DFT results

a Si vacancy with added 3 H near the interface of Si3N4 on Si(001), 3.8 Å into the Si from interface 1 by DFT (r2SCAN) (remark: one site in one model; the defect moves or rebonds away from this site; includes a wider rearrangement of the stack; not checked against measurements) → dissociation energy into 3 free H atoms, Fermi level at the CBM of Si 8.66 eV